Simulation summary

## Ni3Sb (Pm-3m)
LDA results
remark: without LO-TO splitting
highest Γ-point phonon frequency: 261 cm-1

## B2 RuZr, at 10 GPa
revPBE results
remark: without LO-TO splitting
highest Γ-point phonon frequency: 202 cm-1